When the Ta$_{Ge}$ defect in diamond-cubic Ge (lattice fixed at experiment, -1 charge state, S = 1, symmetry close to Td) is calculated with PBEsol on HSE06 geometries, the integrated spin density summed over all Ge sites is 0.78 electrons and the integrated spin density summed over all Ta sites is 1.22 electrons. We ran DD-PBE0 on HSE06 geometries on the Sc$_{Ge}$ defect in tetragonal GeO$_{2}$ (net charge 0, electron spin 1/2, roughly Cs local symmetry) and found that its integrated spin density summed over all Ge sites is -0.02 electrons, its integrated spin density summed over all O sites is 1.03 electrons and its integrated spin density summed over all Sc sites is -0.01 electrons.